Crystal & Symmetry & Case & Functional & Remark & Work function [eV] \\
\hline
Bi$_2$In$_2$Au$_3$ & C2/m, No. 12 & (110) face, t$_{film}$ = 8.1 Å & PBEsol & doubtful: the cells may differ in a second way, such as a distortion that only some of them made, so their differences needn't come from the stated change & 4.20 \\
Sc5Bi & Cmmm & (010) surface, 13.9 Å film & PBEsol & - & 3.55 \\
Pd$_2$Ge$_3$ & Pnma, No. 62 & (001) face, t$_{film}$ = 9.5 Å & PBEsol & - & 4.59 \\
GaZnZr$_4$C$_2$ & P-6m2, No. 187 & (11-20) face, t$_{film}$ = 6.6 Å & LDA & - & 3.22 \\
TiHf$_2$S$_6$ & - & neutral sulfur vacancy in a sheet, 36-atom simulation cell & PBEsol & doubtful & 5.27 \\
MnSbTe & P2$_1$/c, No. 14 & (001) face, t$_{film}$ = 11.8 Å & r2SCAN & doubtful & 4.54 \\
Au$_3$Pd$_2$La$_2$ & C2/m, No. 12 & (001) face, t$_{film}$ = 6.7 Å & SOGGA & - & 4.56 \\
Ni$_2$BaSi & - & (100) surface slab, film thickness ~10 Å & HISS+SOC & - & 2.71 \\
CoFe & - & (110) film, about 8 Å thick, with Pt for the outermost Fe & LDA & - & 5.56 \\
MoNb$_2$ & I4/mmm, No. 139 & (001) face, t$_{film}$ = 14.6 Å & LDA & - & 4.04 \\
Zn$_5$Au$_6$Mg & Immm, No. 71 & (001) face, t$_{film}$ = 6.6 Å & r2SCAN & - & 4.65 \\
Cr$_2$W$_6$V$_3$ & C2/m, No. 12 & (110) face, t$_{film}$ = 12.7 Å & r2SCAN & - & 4.62 \\
La$_4$N$_2$O & R-3m, No. 166 & (11-20) face, t$_{film}$ = 3.6 Å & HSE06 & - & 2.86 \\
Al$_3$ZnPt$_4$ & I4/mmm, No. 139 & (100) face, t$_{film}$ = 8.0 Å & r²SCAN+SOC & - & 4.76 \\
ZnCu$_2$Au & - & (100) surface slab, approximately 8 Å thick, with Pd on the outermost Au sites & PBEsol & - & 4.66 \\
Ni$_2$Fe$_2$Mn & P4/mmm, No. 123 & (110) face, t$_{film}$ = 6.9 Å & r2SCAN & - & 4.38 \\
Al$_5$Rh$_6$Hf & Cmmm, No. 65 & (010) face, t$_{film}$ = 12.6 Å & r²SCAN+SOC & - & 4.94 \\
Al$_3$Cu$_4$Ag & P3m1, No. 156 & (11-20) face, t$_{film}$ = 6.8 Å & HISS & - & 4.32 \\
Bi$_2$Cu$_2$O$_2$SSe & P4mm, No. 99 & free-standing 2D crystal, layer count 3 & HISS & doubtful & 6.89 \\
Cu5In & P-62m & (10-10) surface, 15.9 Å film & HSE06 & - & 4.26 \\
Pd$_2$RhY$_3$Mg$_3$ & P-62m, No. 189 & (10-10) face, t$_{film}$ = 6.3 Å & r²SCAN+D3(BJ)-ATM & - & 3.20 \\
Sn$_2$AuNi$_2$Sb$_2$ & R-3m, No. 166 & (0001) face, t$_{film}$ = 8.8 Å & r2SCAN & - & 4.61 \\
CoKCl$_3$ & - & (10-10) surface slab, ~12 Å thick, indexed on the ordered crystal's axes, outermost K replaced by Cs & PBEsol & - & 4.18 \\
ordered SnTe$_{0.25}$S$_{1.75}$ & - & neutral sulfur vacancy (site 3 of 3) in a sheet, 36-atom simulation cell & r2SCAN & doubtful & 5.03 \\